Computed values

Task: estimate the DD-RSH-CAM result for H at the Se position (HSe) in 2H-tungsten diselenide.
Answer: H–W nearest-neighbour bond length for charge +1 2.06 Å, displacement of H from the lattice site in charge state +1 0.70 Å, H–W nearest-neighbour bond length for charge 0 2.02 Å, displacement of H from the lattice site in charge state 0 0.75 Å, H–W nearest-neighbour bond length for charge -1 2.03 Å and displacement of H from the lattice site in charge state -1 0.79 Å